DFT results

formula; symmetry; method; remark; formation energy referenced to the P4/mbm phases of Hf3Si2 and Ti3Si2 [meV/atom]
HfTi5Si4; P4/m; DFT-LDA; doubtful: it includes the strain energy of another functional's geometry; 15.98